Calculated properties

B segregant at the Ti-terminated Ir(111)/TiN(111) coincidence interface, one impurity atom per 1.02 nm², near-coincidence match of 16:13 surface cells, in-plane rotation 13.9°, misfit accommodated by straining TiN 0.8% and 0.8%
functional: DFT (r2SCAN)
remark: this method missed its lab check; an idealized interface, with no sites tried inside the TiN; the conductor would break within itself first
change in Griffith work of interfacial separation per solute atom (Rice-Wang, negative if embrittling), solute on the iridium fracture surface: -0.55 eV
change in work of separation per unit area (solute on the Ir fracture surface): -0.09 J/m²

hydroxylated monoclinic-phase HfO₂ (-111), OH site density 2.3 per nm² terminal plus 2.3 per nm² bridging, reaction O-H* + Hf(NMe2)4 → O-Hf(NMe2)3* + HNMe2 (first ligand exchange), periodic surface cell, 1.31 nm²
functional: r2SCAN+rVV10
d(H–N) at the TS (bond formed): 1.40 angstrom
d(Hf–O) at the TS (bond formed): 2.12 angstrom
TS bond length of the O–H bond that is cleaved: 1.15 angstrom
TS bond length of the Hf–N bond that is cleaved: 2.29 angstrom
lower bound on ν‡ (imaginary mode, absolute value): 516 cm-1

reaction Mo((CH3)3CN)2(C2H5)Cl* + H* → Mo((CH3)3CN)2Cl* + C2H6* on Mo(110)
functional: optB88-vdW//rev-vdW-DF2
remark: this method puts whole depositions too far uphill; a bond is so stretched that an adsorbate may be little more than its pieces
ΔrE for separately adsorbed species: 0.29 eV

(2×1)-reconstructed Si(100) surface with each dimer atom capped by one H, C atom (in C5H3F6O2; bonded to 2 C and O) of reacted hexafluoroacetylacetone (enol) (turned into C5H3F6O2 (with H from the slab, on Si)), surface coverage 0.85 nm⁻²
functional: r2SCAN+rVV10
remark: other products may be lower
shortest C–C bond: 1.34 angstrom
longest C–C bond length: 1.51 angstrom
carbon–oxygen bond length: 1.34 angstrom
Δz above the uppermost heavy atom of the adsorbate-free surface: 3.6 angstrom

the reaction Ti(CH3)* → Ti(CH2)* + H* on Al-terminated γ-TiAl(110)
functional: rev-vdW-DF2
remark: this method missed its lab check; the barrier may be too low, as DFT didn't follow the whole path
energy barrier for the surface reaction from the adsorbed initial state: 0.79 eV

rupture of the Si–N linkage upon HF₂⁻ attack on Si(NH₂)(OH)₂–N(SiH₃)₂ (a molecular model of silicon nitride) in aqueous media, explicit solvation by 3 further H2O, 1 mol dm⁻³ etchant, associative mechanism as an alternative to the lowest route found
functional: ωB97M-V/C-PCM//B3LYP-D4
remark: this method missed its lab check; ωB97M-V's Si-N barriers are far below those from measured etch rates
maximum Gibbs energy rise from the reactants or any minimum to a later transition state at 25 °C: 64.0 kJ/mol

α-cristobalite SiO₂(101) with 4.9 single Si-OH groups per nm², etch step (*NH)3SiF + H(g) → (*NH)2SiF• + *NH2 (H• breaking the Si-N back bond, from the N side; NH in place of three of the site's O neighbours), 1.63 nm^2 surface supercell
functional: r2SCAN+rVV10
zero-point correction to the adsorption energy before reaction: 0.05 eV
ZPVE correction to ΔE_rxn (product relative to separated reactants): 0.28 eV

gaseous Rh(CO)(CNMe), name: carbonyl(methyl isocyanide)rhodium
functional: ωB97M-V without VV10//ωB97X-D3(BJ)
remark: not checked against measurements
mean electronic polarisability at zero frequency: 14.7 Å³

an isolated pair of neutral Ne and Cu atoms, lowest electronic state found, relative to the separate atoms
functional: scalar-relativistic Hartree-Fock
remark: not checked against measurements
energy relative to the separated atoms at R = 0.45 Å: 771.1 eV
energy relative to the separated atoms at R = 0.5 Å: 559.8 eV
energy relative to the separated atoms at R = 0.6 Å: 315.8 eV
energy relative to the separated atoms at R = 0.7 Å: 190.2 eV
energy relative to the separated atoms at R = 0.8 Å: 118.7 eV
energy relative to the separated atoms at R = 0.9 Å: 73.89 eV

amorphous mixed oxide of indium, gallium and zinc in the atomic proportions 3:1:2, O atom (bonded to 1 In, 1 Ga and 2 Zn; 2.91 Å from the defect) at an O vacancy holding two H (charge +2; as one H on metal and a hydroxyl; the missing O was bonded to 2 In and 1 Ga; nearest metals Ga at 1.8 Å, In at 2.2 Å, In at 2.4 Å, Ga at 3.4 Å and Zn at 3.5 Å)
functional: DFT (r2SCAN)
remark: such values missed their lab check; a learned potential made the glass
C_Q(¹⁷O): -2.88 MHz
electric-field-gradient (EFG) asymmetry η: 0.66

InGaZnO4 (P2/m), Al on Ga's site next to N on O's site, Ga and Zn ordered in rows, charge +2, spin 1/2, on the O site with 2 Ga and 2 Zn at a mean 1.99 Å, about Cs symmetry, nucleus: Zn with 3 O at 1.97 to 1.98 Å and 1 N at 2.12 Å, 2.12 Å from the atom with the most spin, mean of 2 alike
functional: PBEsol on HSE06 geometries
remark: the isotropic part lacks core polarization
isotropic hyperfine coupling constant of ⁶⁷Zn: 21.4 MHz
⁶⁷Zn anisotropic hyperfine constant b (A∥ = a + 2b): 5.41 MHz

Hf₀.₅Zr₀.₅O₂:Si (polar orthorhombic, Pca2_1) with Si on 6.25% of cation sites and 3.12% of O sites vacant, the vacancies uncompensated, no applied stress, one SQS realization with cell contents Hf₁₅Zr₁₅Si₂O₆₂
functional: r2SCAN+rVV10
remark: the polar phase is strongly distorted
mass density: 7.927 g/cm³
effective polar phonon frequency: 286 cm-1

gas-phase reaction Ti(C5Me5)(OtBu)3 → Ti(C5Me5)(OH)(OtBu)2 + Me2C=CH2
functional: r2SCAN-D4//PBE0-D3(BJ)
remark: not checked against measurements
ΔH‡ (298 K), one step: 204.4 kJ/mol

Y₂Pt (Pnma), r²SCAN geometry, b < a < c setting
functional: r2SCAN + SOC + Boltzmann transport with a constant mean free path
remark: the same calculation in r2SCAN missed its lab check; so anisotropic that a polycrystal's value can lie far from the mean
ordinary RH at 295 K (H ∥ a, low-field limit, negative if electron-like): -0.417 ×10⁻¹⁰ m³/C
initial slope dρ_H/dB of the ordinary Hall resistivity for B ∥ b at 295 K (negative if electron-like): -1.42 ×10⁻¹⁰ m³/C
normal Hall coefficient at 295 K in a weak magnetic field parallel to c (negative for n-type conduction): 4.05 ×10⁻¹⁰ m³/C
ordinary Hall effect (OHE) coefficient averaged over orientations at 295 K (weak field, negative for electrons): 0.737 ×10⁻¹⁰ m³/C

the reaction Ti(CH3)2Cp2* + H* → Ti(CH3)2(Cp)* + CpH* on Si-terminated C54-TiSi2(111)
functional: RPBE//rev-vdW-DF2
remark: this method puts whole depositions too far uphill
ΔrE for separately adsorbed species: 0.47 eV

gaseous APTES⁺, doublet, cation of: (3-aminopropyl)triethoxysilane
functional: ωB97X-D3(BJ)
R_C–N: 1.418 angstrom
smallest nitrogen-hydrogen bond distance: 1.018 angstrom
largest nitrogen–hydrogen bond length: 1.048 angstrom
R_C–H: 1.102 angstrom
shortest C–C bond distance: 1.517 angstrom
longest C–C bond: 1.575 angstrom